Simulation summary

Calculations on the (110) surface of half-Heusler ScNiSb (F-43m) (19.2 Å film) with LDA (remark: doubtful: it includes the strain energy of another functional's geometry) yield a surface energy of 1.82 J/m².
Calculations on a (11-20) slab of ordered In<sub>0.6</sub>Ga<sub>0.2</sub>Al<sub>0.2</sub>As (R3m) (6.3-Å-thick slab) with PBEsol yield a surface energy of 0.62 J/m².
Calculations on a (110) slab of pyrite-type CuSe<sub>2</sub> (4.4-Å-thick slab) with PET-OMAD-S (machine-learned potential) yield a surface energy of 0.40 J/m².
With PBE, we obtain for a (110) slab of PtNiGeSi (Pmm2) (9.5-Å-thick slab) (remark: doubtful: it includes the strain energy of another functional's geometry) a surface energy of 0.49 J/m².
Calculations on a (0001) slab of Ti<sub>3</sub>AgS<sub>3</sub> (P6<sub>3</sub>/mmc) (4.5-Å-thick slab) with LDA yield a surface energy of 0.91 J/m².
Calculations on a (10-10) slab of wurtzite ZnO (P6<sub>3</sub>mc) (8.5-Å-thick slab) with MACE-MPA-0 (machine-learned potential) yield a surface energy of 0.88 J/m².
With r²SCAN, we obtain for a (010) slab of TiTaAl<sub>4</sub> (Amm2) (7.9-Å-thick slab) (remark: doubtful: it includes the strain energy of another functional's geometry) a surface energy of 1.94 J/m².
With r²SCAN, we obtain for a (0001) slab of ScCd<sub>3</sub> (P6<sub>3</sub>/mmc) (4.8-Å-thick slab) a surface energy of 0.86 J/m².
Calculations on a (111) slab of Pd (Fm-3m) (13.7-Å-thick slab) with revPBE (remark: doubtful: it includes the strain energy of another functional's geometry) yield a surface energy of 1.14 J/m². When Pd (fcc, Fm-3m) is measured, the mean surface energy is 2.1 J/m².
With PBE, we obtain for a (010) slab of OsSbSe (P2<sub>1</sub>/c) (9.5-Å-thick slab) (remark: doubtful: it includes the strain energy of another functional's geometry) a surface energy of 1.16 J/m².
Calculations on the (001) surface of monoclinic HfO2 (P21/c) (5.2 Å film) with PBE (remark: doubtful: it includes the strain energy of another functional's geometry) yield a surface energy of 1.33 J/m².
Calculations on a (010) slab of ScIn<sub>2</sub>Cu<sub>3</sub>O<sub>6</sub> (C2/m) (4.9-Å-thick slab) with PW91 (remark: doubtful: it includes the strain energy of another functional's geometry) yield a surface energy of 0.99 J/m².
With r²SCAN, we obtain for a (11-20) slab of ordered W<sub>0.5</sub>Mo<sub>0.5</sub>N (P3m1) (4.3-Å-thick slab) (remark: doubtful: it includes the strain energy of another functional's geometry) a surface energy of 1.40 J/m².
Calculations on a (110) slab of TaW (Cmme) (9.2-Å-thick slab) with PBEsol yield a surface energy of 3.43 J/m².
Calculations on a (001) slab of CoB (Pnma) (3.9-Å-thick slab) with MACE-MPA-0 (machine-learned potential) yield a surface energy of 2.46 J/m².
With PBEsol, we obtain for a (11-20) slab of Ga<sub>2</sub>CO (R3m) (4.9-Å-thick slab) a surface energy of 1.39 J/m².
Calculations on a (11-20) slab of ordered Mg<sub>0.25</sub>Cd<sub>0.25</sub>Zn<sub>0.5</sub>S (P3m1) (7.9-Å-thick slab) with PET-MAD-S 1.6 (machine-learned potential) yield a surface energy of 0.47 J/m².
With MACE-MPA-0 (machine-learned potential), we obtain for a (010) slab of ordered NiGe<sub>0.5</sub>Si<sub>0.5</sub> (P2<sub>1</sub>/m) (5.1-Å-thick slab) a surface energy of 1.57 J/m².
With PET-OMat-S (machine-learned potential), we obtain for a (110) slab of B3 AlP (5.8-Å-thick slab) a surface energy of 0.93 J/m².
Calculations on the (100) surface of TiFeSb4 (I422) (6.6 Å film) with WC (remark: doubtful: it includes the strain energy of another functional's geometry) yield a surface energy of 0.83 J/m².
Calculations on a (11-20) slab of SrAgAs (P6<sub>3</sub>/mmc) (8.9-Å-thick slab) with PBE+D3(BJ) (remark: doubtful: it includes the strain energy of another functional's geometry) yield a surface energy of 1.11 J/m².
With PET-OMat-S (machine-learned potential), we obtain for a (100) slab of beta-Ga<sub>2</sub>O<sub>3</sub> (C2/m) (6.0-Å-thick slab) a surface energy of 0.41 J/m².
With MEAM (force field), we obtain for the (100) surface of B19 TiPt (Pmma) (11.4 Å film) a surface energy of 2.52 J/m².
Calculations on the (010) surface of TiTaGe2 (Amm2) (8.9 Å film) with PET-OMat-S (machine-learned potential) (remark: doubtful) yield a surface energy of 1.40 J/m².